First-principles data

| Compound | Space group | Functional | Result |
|---|---|---|---|
| TiCoRhSi | F-43m | r²SCAN+rVV10 | magnetic moment 0.5 μB/atom |
| NaMnO4 (sodium permanganate) | C2/m | DFT (PBE) | density 1.70 g/cm³; energy above competing phases 11 meV/atom; cohesive energy 4.39 eV/atom |